DFT results

Crystal; System; Functional; Remark; Result
gaseous GaCl⁺; doublet, cation of: gallium monochloride; ωB97X-D3(BJ); -; Ga–Cl separation 2.081 angstrom
a free-standing (100) film of 6 cation layers cut from monoclinic (P21/c) Hf0.5Zr0.5O2; Hf and Zr in alternate planes, at +3% biaxial strain, bare; r2SCAN+rVV10; not checked against measurements; "cation interlayer distance d_1,2, counted from the surface and averaged over the two sides of the slab 2.136 angstrom; cation interlayer distance d_2,3, counted from the surface and averaged over the two sides of the slab 2.746 angstrom; cation interlayer distance d_3,4, counted from the surface and averaged over the two sides of the slab 2.180 angstrom"
amorphous Si4O5N2; one NO molecule, at one cell's bottleneck, in a ring of 7 Si, 3 N and 4 O atoms, centred 2.13 Å from the nearest atom of the undisturbed glass, closest contact N to O 2.39 Å; transition-state theory on r2SCAN+rVV10; "not checked against measurements; a learned potential made the glass; the search can miss sites where the gas takes an electron or reacts; uncertain by an order of magnitude or more; a real film may be far more permeable"; "decadic logarithm of the gas permeability coefficient in mol·m⁻¹·s⁻¹·Pa⁻¹ for that cell at infinite dilution and 25 °C -44.5; decadic logarithm of the gas permeability coefficient in mol·m⁻¹·s⁻¹·Pa⁻¹ for that cell at infinite dilution and 200 °C -33.9; decadic logarithm of the gas permeability coefficient in mol·m⁻¹·s⁻¹·Pa⁻¹ for that cell at infinite dilution and 400 °C -28.4; decadic logarithm of the gas permeability coefficient in mol·m⁻¹·s⁻¹·Pa⁻¹ for that cell at infinite dilution and 900 °C -22.8"
gas-phase dissociation RuCpMe(CO)2⁻ → RuMe(CO)2⁻ + Cp; -; ωB97M-V//ωB97X-D3(BJ); not checked against measurements; 0 K dissociation energy 2.50 eV
bare a-HfO₂; "MoCl5 adsorbed on a full inhibitor layer of aniline (bound by aniline → C6H6N* + H*; 1.7 per nm²), 1.19 nm² cell"; transition-state theory on optB88-vdW//r2SCAN+rVV10; "not checked against measurements; one patch of a glass that a learned potential made; with estimated vibrations"; "Arrhenius parameter E_a of molecular desorption at 400 °C 2.41 eV; log10 of the rate constant for non-dissociative desorption in s⁻¹ at 250 °C -4.4; log10 of the rate constant for non-dissociative desorption in s⁻¹ at 400 °C 0.8; log10 of the rate constant for non-dissociative desorption in s⁻¹ at 550 °C 4.1"
zinc-blende boron phosphide; interstitial Fe, with the pure elements as reservoirs; rev-vdW-DF2 with HSE06 band edges; "a lower state may be missing; not checked against measurements"; "midgap formation energy 3.14 eV; preferred defect charge q with the electron chemical potential at mid-gap 0.00 e"
H-transfer step from adsorbed CH₃C(CH₃)N to the Mo(111) surface, CH₃C(CH₃)N* → CH₃C(CH₂)N* + H*; -; r2SCAN+rVV10//rev-vdW-DF2; not checked against measurements; Δ_rE for separately adsorbed species -0.63 eV
tetragonal molybdenum disilicide; (100) top surface, current in that plane and perpendicular to [010], single crystal with fully diffuse surfaces; r2SCAN + a Boltzmann size-effect model; "not checked against measurements; its bulk resistivity comes from a calculation that missed its lab check"; "resistivity at 295 K for a film thickness of 5 nm 21.1 uOhm cm; resistivity at 295 K for a film thickness of 10 nm 18.0 uOhm cm; resistivity at 295 K for a film thickness of 20 nm 15.7 uOhm cm"